Calculated properties

r²SCAN predicts that the (100) delta-Ni2Si surface (spin polarization neglected) has an E_surf of 1.96 J/m2.
r²SCAN gives the (001) Nb2MoCN2 surface (space group Pmm2) an E_surf of 2.55 J/m2.
r²SCAN gives the (311) MgNbIrZn surface (space group F-43m) (remark: may be polar) an E_surf of 1.94 J/m2.
r²SCAN+U+rVV10 gives the (121) surface of Li2Mo2O7 (space group P-1) an E_surf of 0.53 J/m2.
r²SCAN predicts that the (100) Ag2PbMgS4 surface (space group I-4) has an E_surf of 0.32 J/m2.
r²SCAN gives the (010) ZrSn surface (space group Cmcm) an E_surf of 0.89 J/m2.
r²SCAN gives the (0001) surface of Li2AgSc3S6 (space group P31m) an E_surf of 0.46 J/m2.
r²SCAN gives the (001) surface of BaZr2Ir3Al3 (space group P4/nmm) an E_surf of 0.17 J/m2.